Simulation summary

At the r2SCAN+rVV10 and r2SCAN level, CuIn5Se8 (P-42m, No. 111) shows a Fröhlich coupling constant α for electrons of 0.334, an electron polaron binding energy E_p of 7.0 meV, an effective mass of the electron polaron of 0.12 m₀ and a mean longitudinal optical phonon energy of 21 meV.
At the r2SCAN+rVV10 level, AsCaSbSrZn (Cmc21, No. 36) shows a square root of the per-axis mean-square displacement (MSD) of Sr at 0 K of 0.046 Å, a square root of the per-axis mean-square displacement (MSD) of Ca at 0 K of 0.051 Å, a square root of the per-axis mean-square displacement (MSD) of Zn at 0 K of 0.050 Å, a square root of the per-axis mean-square displacement (MSD) of Sb at 0 K of 0.039 Å and a square root of the per-axis mean-square displacement (MSD) of As at 0 K of 0.042 Å.
At the r2SCAN+U level, MnNa2O4Si (Pc, No. 7) (at T = 600 K) shows a frequency below which phonons contribute 50% of κ_L in 100 nm grains of 63 cm^-1 and a frequency below which phonons contribute 90% of κ_L in 100 nm grains of 154 cm^-1.
At the r2SCAN with spin–orbit coupling level, p-type carriers in CaO2Sr (I41/amd, No. 141) shows a S (600 K, doping 1e+18 cm⁻³) of 843 uV/K, a S (600 K, doping 1e+19 cm⁻³) of 645 uV/K, a S (600 K, doping 1e+20 cm⁻³) of 448 uV/K and a S (600 K, doping 1e+21 cm⁻³) of 258 uV/K.
At the r2SCAN+U level, CrHfTaO6 (P42nm) shows a first moment of the normalized chromium partial phonon density of states of 307 cm^-1, a first moment of the normalized hafnium partial phonon density of states of 153 cm^-1, a first moment of the normalized tantalum partial phonon density of states of 174 cm^-1 and a first moment of the normalized oxygen partial phonon density of states of 463 cm^-1.
According to r2SCAN meta-GGA, MgZnCo4S8 (F-43m) (remark: signs depend on the cell's orientation) has a linear electrooptic coefficient r41 (electronic only) of -0.51 pm/V.
At the r2SCAN meta-GGA level, CuLa2S5Ti (Cmc21, No. 36) (at T = 600 K) shows a lattice thermal conductivity κ_L of an individual 100 nm crystallite along the a axis of 1.7 W/(m·K), a b-axis lattice thermal conductivity of a single 100 nm grain of 0.89 W/(m·K) and a c-axis κ_ph within one 100 nm crystallite of 0.96 W/(m·K).
According to r2SCAN+U, BF3Fe3O3 (P63/m, No. 176) (at T = 300 K) has a lattice thermal conductivity κ_L of an individual 100 nm crystallite along the a axis of 2.5 W/(m·K), a b-axis lattice thermal conductivity of a single 100 nm grain of 2.5 W/(m·K) and a c-axis κ_ph within one 100 nm crystallite of 5.4 W/(m·K).
According to r2SCAN meta-GGA, Ba2KO15P5 (Pc, No. 7) has a single-crystal elastic constant C11 of 72.5 GPa, a single-crystal elastic constant C12 of 25.9 GPa, a single-crystal elastic constant C13 of 34.7 GPa, a single-crystal elastic constant C22 of 65.3 GPa, a single-crystal elastic constant C23 of 31.7 GPa and a single-crystal elastic constant C33 of 57.9 GPa.
According to r2SCAN meta-GGA, Pd3Ti2 (Cmcm, No. 63) has a s11(0 K) of 5.94 1/TPa, a s22(0 K) of 6.21 1/TPa, a s33(0 K) of 5.27 1/TPa, a s12(0 K) of -2.50 1/TPa, a s13(0 K) of -1.22 1/TPa and a s23(0 K) of -1.99 1/TPa.
According to r2SCAN meta-GGA, La2O5Si (C2/c, No. 15) (at T = 600 K) has a κ_lat (a axis) of 1.1 W/(m·K), a lattice thermal conductivity along the b axis of 1.2 W/(m·K) and a lattice thermal conductivity along the c axis of 1.3 W/(m·K).
At the HSE06 with spin–orbit coupling level, electrons in MgS (F-43m) shows a maximum PF/τ at 300 K of 6.3 ×10¹⁰ W/(m K² s), a maximum PF/τ at 600 K of 22 ×10¹⁰ W/(m K² s) and a maximum PF/τ at 900 K of 43 ×10¹⁰ W/(m K² s).
At the r2SCAN+U level, BBiNi2O10P2 (P21/m, No. 11) shows a max. phonon frequency of 1186 cm^-1, a maximum ω_LO(Γ) of 1186 cm^-1, an average phonon frequency ⟨ω⟩ of 496 cm^-1, a Debye temp. (from avg. phonon frequency) of 951 K, a widest phononic band gap of 96 cm^-1 and an energy of zero-point lattice vibrations of 92.2 meV/atom.
At the r2SCAN meta-GGA level, IrMg2O8Rh (Cmmm, No. 65) (at T = 300 K) shows a v_median of heat carriers along the axis of largest κ of 3.4 km/s and a median phonon scattering time for heat-carrying modes in the direction of best heat conduction of 12 ps.
According to r2SCAN meta-GGA, Li4N2Sr (I41/amd, No. 141) (at T = 600 K) has a lattice thermal conductivity κ_L of an individual 100 nm crystallite along the a axis of 4.8 W/(m·K), a b-axis lattice thermal conductivity of a single 100 nm grain of 4.8 W/(m·K) and a c-axis κ_ph within one 100 nm crystallite of 1.4 W/(m·K).
According to r2SCAN+U, GeO5SrV (C2/c, No. 15) (remark: has imaginary modes; without LO-TO splitting) has a maximum zone-center phonon frequency (no LO-TO splitting) of 863 cm^-1.